DFT results

We ran PBEsol, from the optical spectrum on MgPd₄In₃ (Im-3m) (wavelength: 633, thickness: 10) and found that its intraband plasma energy ħω_p is 7.48 eV.
When Sr₃Ni₆Zn₂Ge (P-3m1) is calculated with r2SCAN, from the optical spectrum, the intraband plasma energy ħω_p is 4.25 eV.
When SrIn₄ (I4/mmm) (wavelength: 633, thickness: 10) is calculated with PBEsol, from the optical spectrum, the intraband plasma energy ħω_p is 4.29 eV.
We ran PBEsol, from the optical spectrum on LuThRh₆ (Fm-3m) (wavelength: 633, thickness: 10) and found that its intraband plasma energy ħω_p is 5.48 eV.
When Nb₃S₄ (P6₃/m) is calculated with r2SCAN, from the optical spectrum, the intraband plasma energy ħω_p is 1.72 eV.
We ran r2SCAN, from the optical spectrum on YThSe2 (R-3m) and found that its intraband plasma energy ħω_p is 5.24 eV.
When MgHg5Zn2 (Amm2) is calculated with r2SCAN, from the optical spectrum, the intraband plasma energy ħω_p is 7.07 eV.
When CaBiI (P4/nmm) is calculated with r2SCAN+rVV10, from the optical spectrum, the intraband plasma energy ħω_p is 5.24 eV.
When AgS (Cmcm) (wavelength: 633, thickness: 10) is calculated with PBE, from the optical spectrum, the intraband plasma energy ħω_p is 2.95 eV.
We ran r2SCAN+rVV10, from the optical spectrum on LuTe₄ (P4/nmm) and found that its intraband plasma energy ħω_p is 6.13 eV.
When Na₂SrPdBi₄ (P4/nmm) (wavelength: 633, thickness: 10) is calculated with r2SCAN+rVV10, from the optical spectrum, the intraband plasma energy ħω_p is 6.12 eV.
We ran PBEsol, from the optical spectrum on TiBCl (P-3m1) (wavelength: 633, thickness: 10) and found that its intraband plasma energy ħω_p is 2.81 eV.
When Mg₂Pd (Pnma) (wavelength: 633, thickness: 10) is calculated with PBE, from the optical spectrum, the intraband plasma energy ħω_p is 6.37 eV.
When Ti₂Ag₂Al (I4/mmm) is calculated with r2SCAN, from the optical spectrum, the intraband plasma energy ħω_p is 3.56 eV.
When LuPtSi (Pnma) is calculated with r2SCAN, from the optical spectrum, the intraband plasma energy ħω_p is 4.28 eV.
We ran r2SCAN, from the optical spectrum on LuPd₂Zn (Fm-3m) and found that its intraband plasma energy ħω_p is 7.14 eV.
When Hg₃BClF₃ (Cm) is calculated with r2SCAN+rVV10, from the optical spectrum, the intraband plasma energy ħω_p is 4.39 eV.
We ran r2SCAN, from the optical spectrum on Ba₂TaO₄ (I4/mmm) and found that its intraband plasma energy ħω_p is 3.40 eV.
We ran r2SCAN, from the optical spectrum on MoP2 (Cmc21) (wavelength: 633, thickness: 10) and found that its intraband plasma energy ħω_p is 2.09 eV.
When BaIrIn4 (Pmma) is calculated with r2SCAN, from the optical spectrum, the intraband plasma energy ħω_p is 3.34 eV.
We ran r2SCAN+rVV10, from the optical spectrum on NaSc₄Se₅ (R3m) and found that its intraband plasma energy ħω_p is 2.89 eV.
When HfZrN2 (R-3m) is calculated with r2SCAN, from the optical spectrum, the intraband plasma energy ħω_p is 7.88 eV.
When AuCu3-type YIn₃ (Pm-3m) is calculated with r2SCAN, from the optical spectrum, the intraband plasma energy ħω_p is 6.44 eV.
We ran r2SCAN, from the optical spectrum on NaCu2S2 (P-3m1) and found that its intraband plasma energy ħω_p is 2.88 eV.
We ran PBEsol, from the optical spectrum on Sr₂Mg₁₇ (R-3m) (wavelength: 350, thickness: 10) and found that its intraband plasma energy ħω_p is 4.00 eV.
When Pd₂HgPb (Fm-3m) is calculated with r2SCAN, from the optical spectrum, the intraband plasma energy ħω_p is 6.48 eV.
When Na3Hg (Fm-3m) is calculated with r2SCAN, from the optical spectrum, the intraband plasma energy ħω_p is 5.28 eV.
We ran r2SCAN+rVV10, from the optical spectrum on Cu3Te2Se (Pmmn) and found that its intraband plasma energy ħω_p is 2.91 eV.
When AgTe₂ (P-3m1) is calculated with r2SCAN+rVV10, from the optical spectrum, the intraband plasma energy ħω_p is 4.65 eV.
We ran r2SCAN, from the optical spectrum on BaCu₈As₄ (I4/m) and found that its intraband plasma energy ħω_p is 3.29 eV.
We ran r2SCAN+rVV10, from the optical spectrum on ordered Ta₀.₅Nb₀.₅S₂ (P-3m1) and found that its intraband plasma energy ħω_p is 4.57 eV.
We ran PBEsol, from the optical spectrum on PdCuZn₂ (Fm-3m) (wavelength: 633, thickness: 10) and found that its intraband plasma energy ħω_p is 8.98 eV.